Compound  System  Method  Remark  Result
amorphous oxide of In and Ga in the atomic ratio 1:5  O atom (bonded to 3 Ga; 3.73 Å from the defect) at interstitial H (charge -1; as a hydroxyl; nearest metals Ga at 2.4 Å, Ga at 2.5 Å, Ga at 2.5 Å, Ga at 2.7 Å and Ga at 2.8 Å)  HSE06 on r²SCAN geometries  such values missed their lab check; a learned potential made the glass; metals trap two of the electrons, and in HSE06 such forms are almost never as stable as charge +1  quadrupole coupling C_Q of ¹⁷O 6.27 MHz
amorphous In-Ga-Zn oxide (In:Ga:Zn = 2:1:2)  O atom (bonded to 1 In, 1 Ga and 2 Zn at 1.86 to 2.43 Å), defect-free, quenched sample 7  HSE06 on r²SCAN geometries  such values missed their lab check; a learned potential made the glass; the sign means little, as η is near 1  quadrupole coupling C_Q of ¹⁷O -3.30 MHz
amorphous oxide of In and Zn in the atomic ratio 1:5  O atom (bonded to 4 Zn; 2.86 Å from the defect) at an O vacancy holding one H (charge +1; as H on metal; the missing O was bonded to 4 Zn; nearest metals Zn at 1.9 Å, Zn at 2.0 Å, Zn at 2.0 Å, Zn at 2.6 Å and In at 3.0 Å)  r2SCAN  such values missed their lab check; a learned potential made the glass  quadrupole coupling C_Q of ¹⁷O 4.02 MHz; field-gradient asymmetry η 0.29
amorphous In-Ga-Zn oxide (In:Ga:Zn = 2:3:1)  O atom (bonded to 3 In and 1 Zn; 2.62 Å from the defect) at an O vacancy (charge 0; the missing O was bonded to 3 In and 1 Ga; nearest metals In at 1.7 Å, In at 2.3 Å, Ga at 2.5 Å, Ga at 2.8 Å and In at 2.8 Å)  LAK on r²SCAN geometries  such values missed their lab check; a learned potential made the glass  quadrupole coupling C_Q of ¹⁷O -2.42 MHz
amorphous In-Ga oxide (In:Ga = 1:2)  O atom (bonded to 1 In and 2 Ga; 2.94 Å from the defect) at an O vacancy holding one H (charge -1; as H on metal; the missing O was bonded to 1 In and 2 Ga; nearest metals Ga at 1.5 Å, In at 1.6 Å, Ga at 2.3 Å, Ga at 3.3 Å and In at 3.4 Å)  HSE06 on r²SCAN geometries  such values missed their lab check; a learned potential made the glass; metals trap two of the electrons, and in HSE06 such forms are almost never as stable as charge +1  quadrupole coupling C_Q of ¹⁷O 5.89 MHz
amorphous oxide of Ga and Zn in the atomic ratio 5:1  O atom (bonded to 3 Ga and 1 Zn; to 2 Ga and 1 Zn without the defect; 3.51 Å from the defect) at interstitial H (charge -1; as a hydroxyl; nearest metals Ga at 2.4 Å, Ga at 2.5 Å, Ga at 2.9 Å, Ga at 3.0 Å and Ga at 3.2 Å)  LAK on r²SCAN geometries  such values missed their lab check; a learned potential made the glass; metals trap two of the electrons; includes a lasting rearrangement of the glass  quadrupole coupling C_Q of ¹⁷O -2.47 MHz
non-crystalline In–Ga–Zn oxide with [In]:[Ga]:[Zn] = 5:1:6  O atom (bonded to 2 In and 1 Zn; to 3 In and 1 Zn without the defect; 2.94 Å from the defect) at an O vacancy holding one H (charge +1; as H on metal; the missing O was bonded to 1 In and 2 Zn; nearest metals Zn at 1.9 Å, Zn at 2.0 Å, In at 2.3 Å, Zn at 2.8 Å and Zn at 3.1 Å)  HSE06 on r²SCAN geometries  such values missed their lab check; a learned potential made the glass; includes a lasting rearrangement of the glass  quadrupole coupling C_Q of ¹⁷O 2.46 MHz
amorphous oxide of In and Zn in the atomic ratio 2:1  O atom (bonded to 4 In; 3.96 Å from the defect) at interstitial H (charge -1; as H on metal; nearest metals Zn at 1.7 Å, In at 2.1 Å, In at 3.0 Å, Zn at 3.3 Å and In at 3.9 Å)  HSE06 on r²SCAN geometries  such values missed their lab check; a learned potential made the glass; usually not the lowest form at this charge  quadrupole coupling C_Q of ¹⁷O 2.34 MHz
amorphous In-Ga-Zn oxide (In:Ga:Zn = 10:1:1)  O atom (bonded to 4 In; 2.57 Å from the defect) at an O vacancy holding two H (charge +2; as one H on metal and a hydroxyl; the missing O was bonded to 2 Ga and 1 Zn; nearest metals Ga at 1.8 Å, Zn at 1.9 Å, Ga at 2.8 Å, Ga at 3.2 Å and In at 3.5 Å)  r2SCAN  such values missed their lab check; a learned potential made the glass  quadrupole coupling C_Q of ¹⁷O 3.07 MHz; field-gradient asymmetry η 0.47
non-crystalline In–Ga–Zn oxide with [In]:[Ga]:[Zn] = 1:4:1  O atom (bonded to 1 In, 1 Ga and 1 Zn; 3.75 Å from the defect) at an O vacancy (charge 0; the missing O was bonded to 1 In, 1 Ga and 2 Zn; nearest metals Zn at 1.7 Å, In at 1.7 Å, Zn at 1.8 Å, Ga at 2.4 Å and Ga at 3.6 Å)  HSE06 on r²SCAN geometries  such values missed their lab check; a learned potential made the glass  quadrupole coupling C_Q of ¹⁷O 5.75 MHz
amorphous In-Ga oxide (In:Ga = 3:1)  O atom (bonded to 4 In; 3.28 Å from the defect) at an O vacancy holding one H (charge +1; as H on metal; the missing O was bonded to 4 In; nearest metals In at 2.2 Å, In at 2.3 Å, In at 2.3 Å, In at 2.4 Å and In at 3.6 Å)  HSE06 on r²SCAN geometries  such values missed their lab check; a learned potential made the glass  quadrupole coupling C_Q of ¹⁷O -2.99 MHz
amorphous oxide of In and Zn in the atomic ratio 5:1  O atom (bonded to 3 In and 1 Zn; 3.32 Å from the defect) at an O vacancy (charge 0; the missing O was bonded to 4 In; nearest metals In at 1.9 Å, In at 1.9 Å, In at 2.3 Å, In at 2.4 Å and In at 3.8 Å)  HSE06 on r²SCAN geometries  such values missed their lab check; a learned potential made the glass; it may ionize in a larger cell  quadrupole coupling C_Q of ¹⁷O -3.30 MHz